Simulation summary

DFT-HSE06 gives interstitial H near the interface of SiO2 on Si(001) under 1.5% biaxial compression (8.3 Å into the Si from interface 1, bonded to 2 Si at charge +1, bonded to 1 Si at charge -1) (remark: one site in one model; shallow levels aren't counted) a q(E_F = E_VBM), Si of 1 e and an equilibrium charge state at E_F = E_C in Si of -1 e.
TASK predicts that a Si dangling bond (backed by three Si, a model of the Pb1 centre) near the interface of Si4O5N2/Si(001) (1.1 Å on the silicon side of interface no. 2) (remark: one site in one model; shallow levels aren't counted) has a q(E_F = E_VBM), Si of 0.00 e and an equilibrium charge state at E_F = E_C in Si of -1 e.
DFT-HSE06 gives a Si dangling bond (backed by two Si and one O) with P in place of the Si near the interface of Al2O3 on Si(001) (d = 0.6 Å into Si, interface 2: lower Si(001)/Al2O3) (remark: one site in one model; shallow levels aren't counted) a q(E_F = E_VBM), Si of 0.00 e and an equilibrium charge state at E_F = E_C in Si of -2 e.
TASK predicts that Si DB with Si_2O backbonding near the interface of Hf0.5Zr0.5O2/SiO2/Si(001) (d = 0.5 Å into Si, interface 4: lower Si(001)/SiO2) (remark: one site in one model; shallow levels aren't counted) has a q(E_F = E_VBM), Si of 0.00 e and an equilibrium charge state at E_F = E_C in Si of -1 e.
DFT-r2SCAN gives interstitial hydrogen near the HfO2/Si(001) heterointerface (0.9 Å into the Si from interface 1, the upper (001) face of Si against HfO2, bonded to 1 O at charge +1, bonded to 1 Si at charge -1) (remark: one site in one model; shallow levels aren't counted; its depth differs with its charge) a q(E_F = E_VBM), Si of 1 e and an equilibrium charge state at E_F = E_C in Si of -1 e.
HISS gives a silicon vacancy close to the Si(001)/Si3N4 interface (Si side of interface 2, 3.8 Å in, site bound to 4 Si) (remark: one site in one model; shallow levels aren't counted; includes a wider rearrangement of the stack) a q(E_F = E_VBM), Si of 1 e and an equilibrium charge state at E_F = E_C in Si of -1 e.
DFT-r2SCAN gives a threefold-coordinated Si atom (Si_3≡Si•) near the interface of ZrO2/SiO2 on Si(001) (d = 0.7 Å into Si, interface 4: lower Si(001)/SiO2) (remark: one site in one model; shallow levels aren't counted) a q(E_F = E_VBM), Si of 0.00 e and an equilibrium charge state at E_F = E_C in Si of -1 e.
TASK predicts that an O vacancy near the interface of HfO2 on SiO2 on Si(001) (interface 2: first SiO2/HfO2 interface, depth in amorphous HfO2: 1.1 Å, nearest neighbors of site: 3 Hf) (remark: one site in one model; shallow levels aren't counted; a lower structure may be missing) has a q(E_F = E_VBM), Si of 2 e and an equilibrium charge state at E_F = E_C in Si of 0.00 e.